Simulation summary

Ru2Si (space group #62) | r2SCAN | shear modulus μ: 111 GPa | E: 293 GPa
Tb2Ni3Si5 (space group Ibam) | r2SCAN | shear modulus μ: 86 GPa | E: 215 GPa